We ran r2SCAN+rVV10 on CrB-type NiB(010)/cubic K₂Pt(110) (remark: this method failed a lab check: work of separation) and found that its W_sep is 1.50 J/m2.
When orthorhombic RbO(001)/tetragonal Bi₂O₂Se(103) is calculated with r2SCAN+rVV10, the W_sep is 0.41 J/m2, the shortest interatomic distance across the interface is 2.79 Å and the interface dipole barrier is -2.63 eV.
We ran r2SCAN+rVV10 on orthorhombic Ir₃Si₄(100)/cubic Ir(100) and found that its W_sep is 4.90 J/m2, its shortest interatomic distance across the interface is 2.24 Å and its contact potential is -1.17 eV.
When monoclinic Pt₆Si₅(001)/fcc Pt(111) is calculated with r2SCAN+rVV10, the W_sep is 4.33 J/m2, the shortest interatomic distance across the interface is 2.29 Å and the contact potential is -0.83 eV.
When Ca(001) on Mo2B(101) (CuAl2 structure) is calculated with r2SCAN+rVV10, the W_sep is 2.19 J/m2, the work of adhesion (capped at twice the metal surface energy) is 1.10 J/m2, the Young contact angle θ_Y is 0 deg and the interface distance d_int is 2.13 Å.
When Pt(111) on ZnAl2O4(001) (spinel structure) is calculated with r2SCAN+rVV10 (remark: this method failed a lab check: a work of adhesion's change between two substrates), the W_sep is 1.14 J/m2, the work of adhesion (capped at twice the metal surface energy) is 1.14 J/m2 and the Young contact angle θ_Y is 117 deg.
When Cm ScAl3N4(010) [wurtzite (11-20)] on Pca21 HfO2(210) is calculated with r2SCAN+rVV10, the W_sep is 2.02 J/m2, the shortest interatomic distance across the interface is 1.81 Å and the interface dipole barrier is -0.13 eV.
We ran r2SCAN+rVV10 on orthorhombic V₆Si₅(010)/tetragonal Na₂HgO₂(001) (remark: this method failed a lab check: work of separation) and found that its W_sep is 2.19 J/m2.
When cubic BaSe(100)/rhombohedral KPrTe₂(101̄4) is calculated with r2SCAN+rVV10, the W_sep is 0.80 J/m2, the shortest interatomic distance across the interface is 3.09 Å and the interface dipole barrier is -0.99 eV.
We ran r2SCAN+rVV10 on the Sb(0001)–Al₂O₃(0001) (corundum structure) interface (remark: this method failed a lab check: a work of adhesion's change between two substrates) and found that its W_sep is 0.43 J/m2 and its work of adhesion (capped at twice the metal surface energy) is 0.43 J/m2.
When monoclinic BiO₂(100)/orthorhombic AlGaN₂(100) [wurtzite (11-20)] is calculated with r2SCAN+rVV10, the W_sep is 1.34 J/m2, the shortest interatomic distance across the interface is 1.88 Å and the interface dipole barrier is -1.67 eV.
When tetragonal TaO₂(100)/cubic Pd₃Sn(111) is calculated with r2SCAN+rVV10, the W_sep is 1.37 J/m2, the shortest interatomic distance across the interface is 2.39 Å and the contact potential is -0.33 eV.
When Nb(110) on Al2O3(100) (β-gallia structure) is calculated with r2SCAN+rVV10 (remark: this method failed a lab check: a work of adhesion's change between two substrates), the W_sep is 0.84 J/m2, the work of adhesion (capped at twice the metal surface energy) is 0.84 J/m2 and the Young contact angle θ_Y is 131 deg.
When orthorhombic Sb₂S₃(101)/rhombohedral RbErS₂(101̄1) is calculated with r2SCAN+rVV10, the W_sep is 0.56 J/m2, the shortest interatomic distance across the interface is 2.42 Å and the interface dipole barrier is 1.85 eV.
When tetragonal MnAl(201)/trigonal Ta₂C(0001) is calculated with r2SCAN+rVV10, the W_sep is 4.06 J/m2, the shortest interatomic distance across the interface is 2.59 Å and the contact potential is -0.76 eV.
We ran r2SCAN+rVV10 on orthorhombic FeSe₂(101)/orthorhombic BaZnOS(010) and found that its W_sep is 0.40 J/m2, its shortest interatomic distance across the interface is 2.61 Å and its interface dipole barrier is 0.32 eV.
We ran r2SCAN+rVV10 on zircon-type ZrSiO₄(100)/monoclinic Y₂SiO₅(101̄) and found that its W_sep is 1.71 J/m2, its shortest interatomic distance across the interface is 2.14 Å and its interface dipole barrier is 1.49 eV.
When the Li(110)–LaScO₃(100) (orthorhombic perovskite structure) interface is calculated with r2SCAN+rVV10 (remark: this method failed a lab check: a work of adhesion's change between two substrates), the W_sep is 1.14 J/m2, the work of adhesion (capped at twice the metal surface energy) is 1.10 J/m2 and the Young contact angle θ_Y is 0 deg.
When P63/mmc Os(0001) on P63/mmc Pr(0001) is calculated with r2SCAN+rVV10, the W_sep is 3.72 J/m2, the shortest interatomic distance across the interface is 2.78 Å and the contact potential is 2.08 eV.
When cubic CdS(100)/tetragonal MgSiAs₂(001), fit 2 is calculated with r2SCAN+rVV10, the W_sep is 2.18 J/m2, the shortest interatomic distance across the interface is 2.23 Å and the interface dipole potential step is 1.11 eV.
When Fm-3m ZrC(100) on I41/amd Mo2N(001) is calculated with r2SCAN+rVV10, the W_sep is 2.48 J/m2, the shortest interatomic distance across the interface is 2.07 Å and the contact potential is 0.40 eV.
When R32 Ni3Se2(01-12) on P21/c SrBiO3(010) is calculated with r2SCAN+rVV10 (remark: this method failed a lab check: work of separation), the W_sep is 1.04 J/m2.
We ran r2SCAN+rVV10 on trigonal Ti₂O(0001)/cubic ZrO₂(110) (remark: this method failed a lab check: work of separation) and found that its W_sep is 2.75 J/m2.
When Fd-3m YIr2(111) on Fm-3m Rh(111) is calculated with r2SCAN+rVV10, the W_sep is 4.37 J/m2, the shortest interatomic distance across the interface is 2.44 Å and the contact potential is -1.37 eV.